Calculated properties

1. amorphous In-Ga oxide (In:Ga = 3:1), O atom (bonded to 2 In and 2 Ga; 3.93 Å from the defect) at an O vacancy holding one H (charge +1; as H on metal; the missing O was bonded to 3 In and 1 Ga; nearest metals Ga at 2.0 Å, In at 2.1 Å, In at 2.2 Å, In at 2.4 Å and In at 3.6 Å): HSE06 on r2SCAN geometries (remark: such values missed their lab check; a learned potential made the glass) ¹⁷O quadrupole coupling constant (C_Q) 1.04 MHz
2. FeAl (iron monoaluminide) (space group #221), under uniaxial tension along [110], all other stress components relaxed: PBEsol (remark: not checked against measurements; in r2SCAN an instability sets in before the peak) engineering tensile strain at peak stress 27.5 %
3. bilayer of MoSiGeN4 (N-Si-N-Mo-N-Ge-N from the bottom) in AbBcBbA CaAbAaC stacking, sites labeled bottom to top, uppercase for anions and lowercase for cations: HSE06-D3(BJ) on r2SCAN+rVV10 geometries (remark: not checked against measurements) electrostatic potential offset between vacuum plateaus (top minus bottom) -1205.5 mV
4. amorphous gallium-zinc oxide (1:2 Ga:Zn), Ga atom (bonded to 5 O; 3.68 Å from the defect) at interstitial H (charge +1; as a hydroxyl; nearest metals Zn at 2.3 Å, Zn at 2.5 Å, Ga at 2.6 Å, Zn at 2.8 Å and Ga at 2.9 Å): r2SCAN (remark: not checked against measurements; a learned potential made the glass; includes a lasting rearrangement of the glass; without the cell's charged background, about 0.2 eV higher per unit of positive charge; with the core hole its sign may differ) initial-state gallium 1s core-electron binding energy minus its mean value in the film without defects 0.25 eV, initial-state Ga 1s core-level binding energy shift relative to the same atom in the defect-free structure 0.41 eV
5. wurtzite aluminum nitride, Zr-on-Al substitution, charge -1, spin 1, about C3v symmetry, nucleus: Al with 4 N at 1.85 to 1.92 Å, 3.35 Å from the atom with the most spin, mean of 3 alike: PBEsol on HSE06 geometries ²⁷Al CQ -4.45 MHz, atomic spin population (Voronoi partitioning) 0.016 electrons
6. aqueous conversion of [La(NO3)(OH)(H2O)6]⁺ (distorted dodecahedral, singlet, ligand bound by 1 O) to [La(NO3)(OH)(H2O)5]⁺ (dodecahedral, singlet, ligand bound by 2 O), balanced by liquid water; ligand, in any protonation state: nitrate: PBE0-D3(BJ)/SMD//B3LYP-D4 with no outer waters (remark: not checked against measurements) standard-state Gibbs free energy change (25 °C) -12.0 kJ/mol
7. 4H-silicon carbide (space group #186), As-on-Si substitution paired with a Cl-on-C substitution, on the hexagonal C and hexagonal Si sites, net moment 0 μB at charge 0 and 1 μB at charge -1: HSE06 (remark: depends on the cell's size) mass-weighted atomic displacement between the relaxed 0 and -1 charge states 1.40 amu^½ Å, max. atomic displacement, 0/-1 0.24 Å
8. a Si dangling bond (backed by two Si and one O) near the interface of Al2O3 on Si(001), 0.6 Å into the Si from interface 2, the lower (001) face of Si against Al2O3, total charge 0, reaction: Si• + HF → Si-F + H: r2SCAN (remark: one path at one site in one model; the released atom ends up bonded, not free; an end point may not be fully relaxed; the path dips below its start; not checked against measurements) ΔE = E_final − E_initial -0.80 eV
9. Sn interstitial in a-ZrO2, charge q = +2, EF − E_VBM = Eg/2, mean of the per-cell minimum-energy sites: HSE06 on r2SCAN geometries (remark: not checked against measurements; a learned potential made the glass) E_sol vs. isolated Sn atom -3.20 eV
10. zinc-blende indium phosphide (space group #216), N-on-P substitution paired with a P-on-In antisite, charge +1, spin 1/2, about C3v symmetry, nucleus: In with 1 N at 2.21 Å and 3 P at 2.56 to 2.58 Å, 2.21 Å from the atom with the most spin, mean of 3 alike: DD-PBE0 on HSE06 geometries (remark: this charge is never the stable one) atomic spin population (Voronoi partitioning) -0.012 electrons
11. amorphous indium-gallium oxide (1:5 In:Ga), O atom (bonded to 1 In and 2 Ga; 2.09 Å from the defect) at interstitial H (charge -1; as a hydroxyl; nearest metals Ga at 2.5 Å, Ga at 2.6 Å, Ga at 2.8 Å, Ga at 3.0 Å and Ga at 3.2 Å): HSE06 on r2SCAN geometries (remark: such values missed their lab check; a learned potential made the glass; metals trap two of the electrons, and in HSE06 such forms are almost never as stable as charge +1; includes a lasting rearrangement of the glass) ¹⁷O quadrupole coupling constant (C_Q) 4.07 MHz
12. added W atom in a-SiCN:H (H content 39 at.%), charge state 0, averaged over the lowest-energy site in each cell: HSE06 on r2SCAN geometries (remark: not checked against measurements; the glass is a bond-switching model; the glass settled further in some cells) E_sol vs. isolated W atom -4.03 eV
13. SiF3CH3/Pt(111) adsorption system: rev-vdW-DF2 longest carbon-hydrogen bond length in the adsorbate 1.11 Å, C–Si bond distance in the adsorbate 1.83 Å, longest silicon-fluorine bond length in the adsorbate 1.60 Å
14. Zn2SnO4 (P4122) doped with Ce on 3.12% of the Zn sites (7.7×10²⁰ cm⁻³), uncharged dopants in a regular array, each next to 4 oxygen atoms, r2SCAN lattice as before doping, SOC ignored: LAK on r2SCAN geometries (remark: not checked against measurements; the relaxation didn't fully converge) mean energy of the lowest majority-spin Ce f level in the conduction band (above the valence band edge) 2.94 eV, bottom of the lowest majority-spin Ce f level in the conduction band (above the valence band edge) 2.94 eV, top of the lowest majority-spin Ce f level in the conduction band (above the valence band edge) 2.94 eV, filling of the lowest majority-spin Ce f level in the conduction band 100 %, share on Ce of the lowest majority-spin Ce f level in the conduction band 98 %
15. bare (10-10) face of GaN, Al atom (in CH3AlCl; bonded to C and Cl, and to 2 N and Ga of the surface) of reacted AlMe2Cl (split into CH3AlCl (on Ga and N) and CH3 (on Ga)), adsorbate coverage of 1.01 per nm²: r2SCAN ΔSCF on r2SCAN+rVV10 geometries (remark: not checked against measurements; other products may be lower) Al 2p3/2 CLS (reference: Al bonded to 2 C and Cl in AlMe2Cl gas) -1.55 eV, initial-state component of the Al 2p3/2 core-level binding energy shift, referenced to Al bonded to 2 C and Cl in isolated gas-phase AlMe2Cl 0.29 eV, screening contribution to the Al 2p3/2 CLS relative to gas-phase DMACl (Al bonded to 2 C and Cl) -1.84 eV
16. the aqueous oxidation of the Si-Si bond of SiH2F-SiH3 (a cluster model of silicon) by H2O2 with NH3, 3 further explicit waters, etchant at 1 mol/L, its parts already together, multistep oxidation: DLPNO-CCSD(T)/CBS//B3LYP-D4 plus ωB97M-V/SMD solvation (remark: this method missed its lab check; the change with temperature is unreliable) per-bond log10 TST rate (rate in s⁻¹) for 1 M preassociated etchant at T = 80 °C 4.8
17. amorphous InGaZnO_x (In/Ga/Zn molar ratio 2/3/1), O atom (bonded to 2 In and 2 Zn; 3.98 Å from the defect) at an O vacancy holding one H (charge -1; as H on metal; the missing O was bonded to 1 In, 2 Ga and 1 Zn; nearest metals In at 1.6 Å, Ga at 2.0 Å, Ga at 2.1 Å, Zn at 2.7 Å and Ga at 3.5 Å): HSE06 on r2SCAN geometries (remark: such values missed their lab check; a learned potential made the glass; it may ionize in a larger cell; metals trap two of the electrons, and in HSE06 such forms are almost never as stable as charge +1) ¹⁷O quadrupole coupling constant (C_Q) 1.20 MHz
18. amorphous InGaZnO_x (In/Ga/Zn molar ratio 1/4/1), Ga atom (bonded to 5 O at 1.85 to 2.15 Å), pristine, quenched model 5: HSE06 on r2SCAN geometries (remark: such values missed their lab check; a learned potential made the glass) C_Q (e²qQ/h) of ⁷¹Ga 13.5 MHz
19. gaseous Mo(NtBu)2Me2, name: bis(tert-butylimido)dimethylmolybdenum: G0W0@ωB97X-D3(BJ)//ωB97X-D3(BJ) (remark: not checked against measurements) electron binding energy of occupied level 7, numbered downward from the highest with degenerate levels taken together 12.2 eV, electron binding energy of occupied level 8, numbered downward from the highest with degenerate levels taken together 12.5 eV, electron binding energy of occupied level 9, numbered downward from the highest with degenerate levels taken together 12.8 eV, electron binding energy of occupied level 10, numbered downward from the highest with degenerate levels taken together 13.1 eV, electron binding energy of occupied level 11, numbered downward from the highest with degenerate levels taken together 13.6 eV, electron binding energy of occupied level 12, numbered downward from the highest with degenerate levels taken together 13.8 eV
20. Ti on the Al site at the CSL interface between Al-terminated θ-CuAl2(001) and O-terminated α-quartz SiO2(0001), one solute atom per 1.08 nm², with SiO2 strained 3.5% and -0.4% to fit a 3:5 surface-cell match at 15° rotation: RPBE (remark: the same calculation in r2SCAN missed its lab check; an idealized interface, with no sites tried inside the SiO2; the partner has distorted; the conductor would break within itself first; the fracture surfaces are metastable; the bare oxygen-rich face may have a lower form) change in Griffith work of interfacial separation per solute atom (Rice-Wang, negative if embrittling), solute on the CuAl2 fracture surface 0.13 eV
21. fluorinated w-ZnO(10-10), 11.9 F nm⁻², Cl atom (bonded to Hf; Cl-Hf 2.33 Å) of intact adsorbed HfCl4, adsorbate coverage of 0.75 per nm²: PBEsol ΔSCF on r2SCAN+rVV10 geometries (remark: its lab check passed, but had no case like this; the surface is metastable, as it has a lower form; at best metastable, as a reacted form is lower; a bond of the surface opens) binding energy Eb of the chlorine 2p3/2 level with respect to the vacuum level of the surface without adsorbates (calibrated to one measured line) 204.89 eV
22. gas-phase formation of Ti(OH)4 and HI from Ti(OH)3I and H2O by protonolysis: PW6B95-D3(BJ)//ωB97X-D3(BJ) (remark: the same calculation in ωB97M-V missed its lab check on transition metals' reaction enthalpies) ΔH of reaction at 298 K 24.4 kJ/mol
23. a single Zr adatom on Ag(100): r2SCAN+rVV10 nearest-neighbour distance to Ag at the preferred adsorption site 2.77 Å, adatom z coordinate at its ground-state site, with the clean surface's topmost atom at z = 0 1.75 Å, Bader charge at the preferred adsorption site 1.07 e, size of the adatom's Hirshfeld spin moment at its lowest-energy binding site 1.62 Bohr magnetons
24. CH3O adsorbed on Ru(0001) precovered with 1.9 chd per nm², 1.59 nm² cell, chd: 1,3-cyclohexadiene: optB88-vdW//rev-vdW-DF2 (remark: the same calculation in rev-vdW-DF2 missed its lab check on clean surfaces; the clean surface's cell may differ in width) ΔE_ads relative to the clean surface (positive = weaker adsorption) 0.14 eV
25. gaseous CuCl(NCMe), name: (acetonitrile)chlorocopper: G0W0@ωB97X-D3(BJ)//ωB97X-D3(BJ) (remark: not checked against measurements) electron binding energy of occupied level 1, numbered downward from the highest with degenerate levels taken together 8.8 eV, electron binding energy of occupied level 2, numbered downward from the highest with degenerate levels taken together 8.9 eV, electron binding energy of occupied level 3, numbered downward from the highest with degenerate levels taken together 9.8 eV, electron binding energy of occupied level 4, numbered downward from the highest with degenerate levels taken together 10.4 eV, electron binding energy of occupied level 5, numbered downward from the highest with degenerate levels taken together 11.0 eV, electron binding energy of occupied level 6, numbered downward from the highest with degenerate levels taken together 14.5 eV
26. amorphous SiO2 of ordinary density, built by bond switching, one NO molecule, at one cell's bottleneck, in a ring of 7 Si and 7 O atoms, centred 2.33 Å from the nearest atom of the undisturbed glass, closest contact N to O 2.56 Å: r2SCAN on r2SCAN+rVV10 geometries (remark: not checked against measurements; the glass is a bond-switching model; the search can miss sites where the gas takes an electron or reacts) activation energy for permeation, from the gas phase to the top of the easiest path through the glass 0.64 eV, diffusion barrier (highest point on the lowest-barrier path through the glass, relative to the lowest-energy site) 0.76 eV
27. OH-terminated m-ZrO2(-111) (4.5 bridging OH nm⁻²), surface O atom (bonded to 3 Zr, and to Hf of the adsorbate; 0.6 Å below the adsorbate-free surface's top heavy atom) beside intact adsorbed HfI4, adsorbate coverage of 0.75 per nm²: PBEsol ΔSCF on r2SCAN+rVV10 geometries (remark: its lab check passed, but had no case like this; a bond of the surface opens) binding energy Eb of the oxygen 1s level with respect to the vacuum level of the surface without adsorbates (calibrated to one measured line) 535.05 eV, O 1s CLS relative to the substrate component 0.22 eV
28. Fe solute diffusion along the fcc-Al Σ7 (321)/[-111] symmetric tilt GB: PBEsol (remark: the same calculation in r2SCAN missed its lab check) energy of Fe in the substitutional position above its ground-state configuration there 0.50 eV, E(Fe interstitial or interstitialcy) − E(most stable Fe state there) 0.00 eV
29. polar orthorhombic Hf0.5Zr0.5O2 (Pca2₁) with C on 1.56% of anion sites, charge-compensated by vacancies on 1.56% of O sites, fully relaxed, one Hf16Zr16CO62 SQS, uniform shift-across (SA) switching path through Pbcm, O passing through the cation planes: PBEsol (remark: the same calculation in r2SCAN+rVV10 missed its lab check; real films switch at far lower fields) intrinsic switching field from the maximum slope of the energy path, forward 17.3 MV/cm, Ec,int from the path's maximum slope, backward direction 18.0 MV/cm
30. TaN (tantalum nitride) (space group #189), Sc-on-Ta substitution, lowest-energy inequivalent site: r2SCAN partial charge on scandium from Bader analysis 1.72 e, local magnetic moment on Sc 0 Bohr magnetons, relaxation volume ΔV_rel 0.7 Å^3, shortest scandium-nitrogen distance 2.20 Å
31. α-Al2O3 (0001) (hydroxylated, bridging OH: 15.3 nm⁻²), C atom (bonded to 3 H and O; one of 4 alike) of intact adsorbed Zr(OMe)4, adsorbate coverage of 0.73 per nm²: PBEsol ΔSCF on r2SCAN+rVV10 geometries (remark: its lab check passed, but had no case like this) binding energy Eb of the carbon 1s level with respect to the vacuum level of the surface without adsorbates (calibrated to one measured line) 290.10 eV
32. the second intermediate in the aqueous cleavage of the B-O bond of B(OH)2-OSi(OH)3 (a cluster model of borosilicate glass) by HF, no further explicit waters, etchant at 1 mol/L, associative path; at this point: adduct: ωB97M-V/SMD//B3LYP-D4 B–O(leaving group) Wiberg bond index 0.82, net atomic charge of the boron centre from intrinsic atomic orbitals 0.99 e, IAO charge on the leaving O -0.92 e, Wiberg bond index (WBI) for the new B-F bond 0.73